crystal	symmetry	system	theory	remark	result
trigonal BaMg2P2	P-3m1	-	r²SCAN	-	theoretical density 3.28 g/cm3; E_hull (compound itself excluded from the hull) -116 meV per atom; cohesive energy (E_coh) 3.58 eV atom⁻¹
BaSrTa2O7	Immm	-	Boltzmann equation in the hybrid HSE06	-	off-diagonal fraction κ_OD/κ_L at 300 K from phonon Boltzmann transport at the HSE06 level 14.09 %; anisotropy factor κ_lat(max)/κ_lat(min) at T = 300 K from the BTE with the HSE06 hybrid functional 3.15; lowest directional lattice thermal conductivity at 300 K from the Boltzmann transport equation with HSE06 1.80 W/mK; HSE06-BTE average phonon linewidth normalized by frequency at 300 K 2.69 %; orientation-averaged phonon thermal conductivity at 300 K calculated with the HSE06 hybrid functional 4.01 W/mK
orthorhombic barium digermanate (BaGe2O5)	Cmce	-	r²SCAN	-	lattice thermal conductivity along the most conductive direction at 300 K (BTE, r2SCAN) 6.53 W/mK
wurtzite-stannite copper zinc silicon sulfide	-	-	r²SCAN+rVV10 with independent particles and HSE06's gap, at 589 nm	-	birefringence Δn at 589 nm for a photon energy below the direct gap 0.092; n at 589 nm (for ħω < direct E_g) 2.64
tetragonal AuPb2Sn	I-42m	-	Ziman's formula (on r²SCAN's electron-phonon coupling, with PBEsol's spin-orbit correction)	-	temperature coefficient of the phonon-limited resistivity at 300 K (r2SCAN, with any spin-orbit correction) 0.336 % per K
BaSr5O6	C2/m	-	r²SCAN+rVV10	-	elastic shear modulus 56 GPa; Young's modulus (Y) 139 GPa
triclinic Bi3V16O32	P1	-	r²SCAN+U	-	bulk modulus B_0 151 GPa
tetragonal Cd2TeS	I-42d	-	r²SCAN+rVV10	-	elastic shear modulus 15 GPa; Young's modulus (Y) 41 GPa
rhombohedral GaCr(BO3)2	R-3	-	r²SCAN+U	without scattering by spins	κ_ph,a (300 K, r2SCAN+U BTE) 24.68 W/mK; κ_lat,b (300 K, BTE, r²SCAN+U) 24.68 W/mK; c-axis lattice thermal conductivity at 300 K from the Boltzmann transport equation with r2SCAN+U 22.14 W/mK; lattice thermal conductivity along the most conductive direction at 300 K (BTE, r2SCAN+U) 24.68 W/mK; average κ_L at 300 K without isotope scattering (r2SCAN+U, phonon BTE) 24.32 W/mK
triclinic Cu2ZnSiSe3S	P1	temperature: 900, bands: hse06, carriers: holes, doping: 19	phonons at Γ and the response to a field (r²SCAN)	-	static permittivity entered in the AMSET transport calculation 10.1; effective polar optical phonon energy 33 meV
mullite-type Bi2Fe4O9	-	-	r²SCAN, calibrated	-	δ_IS(⁵⁷Fe) 0.40 mm/s
HgAuS	C2/m	-	r²SCAN	-	average volume per atom 24.9 Å³/atom
monoclinic Bi5Ru2O12	C2/m	-	r²SCAN	-	theoretical bandgap 0.70 eV
InAl2P3	Cc	-	HSE	-	theoretical bandgap 2.32 eV
orthorhombic calcium azide (Ca(N3)2)	Fddd	-	r²SCAN	-	r2SCAN phonon thermal conductivity in the a direction at 300 K from Boltzmann transport theory 2.69 W/mK; κ_ph(300 K) parallel to b from the Peierls–Boltzmann equation at the r²SCAN level 2.82 W/mK; lattice contribution to the c-axis thermal conductivity at 300 K from Boltzmann transport theory at the r2SCAN level 1.72 W/mK; phonon mean free path at 50% cumulative lattice thermal conductivity at 300 K (BTE, r2SCAN) 5.5 nm; isotropic average of the lattice thermal conductivity tensor at 300 K without isotopic disorder (phonon Boltzmann equation, r2SCAN meta-GGA) 2.41 W/mK; τ_4ph⁻¹/τ_tot⁻¹ for heat-carrying modes (r2SCAN-BTE, T = 300 K) 34.0 %
cubic ScNi	Pm-3m	-	r²SCAN, with independent particles	-	imaginary part of the film's refractive index at 193 nm 1.88; n_film(193 nm) 0.85